ωB97M-V/SMD//B3LYP-D4 with 12 explicit outer waters and a learned potential's vibrations gives the aqueous conversion of [La(C2H3O2)2(H2O)5]⁺ (capped square antiprismatic, singlet, ligand bound by 4 carboxyl O) to [La(C2H3O2)2(H2O)7]⁺ (tricapped trigonal prismatic, singlet, ligand bound by 2 carboxyl O) (balanced by liquid water; ligand, in any protonation state: acetate) (remark: not checked against measurements; unsure by about 10 kJ/mol) a ΔG⦵ at 25 °C of 18.0 kJ/mol. DD-r2SCAN predicts that the point defect Mn(Al) in rhombohedral perovskite LaAlO₃ (spin-polarized, total moment 3 μB at charge state +1 and 4 μB at charge state 0) (remark: such values missed their lab check) has a vertical optical emission energy, conduction band to defect, charge +1 before capture of 1.88 eV, an E_abs for electron photoemission to the conduction band from q = 0 (vertical) of 4.73 eV, an E_em for hole capture at q = 0 (vertical, if radiative) of 1.51 eV and an E_abs for hole photoemission to the valence band from q = +1 (vertical) of 4.36 eV. rev-vdW-DF2 gives monolayer GaSe-type AlS on a polar α-In₂Se₃-type Ga₂S₃ monolayer (1×1/1×1, polar layer adapted to the lattice by strain, P toward GaSe-type AlS, stacked on the fourfold-metal face) (remark: not checked against measurements; this method probably binds layers somewhat too strongly) an interlayer BE of 16.57 meV/Å². r²SCAN predicts that Ru diffusion in the fcc Rh matrix, away from grain boundaries (remark: this method missed its lab check; not relaxed in its magnetic state) has a migration energy of the Ru–vacancy pair on Rh sites of 2.12 eV. r²SCAN predicts that tantalum substituted for molybdenum at the (112)[1-10] symmetrical tilt grain boundary in C11b-structured MoSi₂ (most compressed Mo substitutional site, solute coverage 1/0.82 nm⁻²) (remark: not checked against measurements) has an energy of the segregated solute minus that of the solute on a substitutional site in bulk MoSi₂ of 0.02 eV. transition-state theory with Eckart tunneling on ωB97M-V//ωB97X-D3(BJ) gives the protonolysis reaction RhCl₃ + (CH₃)₂NNH₂ → Rh(CH₃N(CH₃)NH)Cl₂ + HCl in the gas phase (remark: this method missed its lab check on rates; in ωB97M-V at 300 °C it's limited by collisions, so only an upper bound; a ground state's spin is unsure; overstated, as the saddle lies below the reactants) a log10 per-collision reaction probability (HPL, 100 °C) of 0.0, a log10 per-collision reaction probability (HPL, 200 °C) of 0.0, a log10 per-collision reaction probability (HPL, 300 °C) of 0.0 and a log10 per-collision reaction probability (HPL, 400 °C) of 0.0. HSE06 ΔSCF on r2SCAN geometries gives P(Ge)-S(Ge) in Ge (at the measured lattice, charge +1, atom: S with 3 Ge at 2.37 Å, part of the defect) (remark: such values missed their lab check, which had only other elements; one k-point can split like atoms by about 0.3 eV) a S 2p BE shift referenced to the sulfur-on-germanium defect with charge 0 of 0.25 eV. ωB97M-V//ωB97X-D3(BJ) gives gaseous GaCl2(NiPr2) (name: dichloro(diisopropylamido)gallium) an IP_vert of 8.43 eV.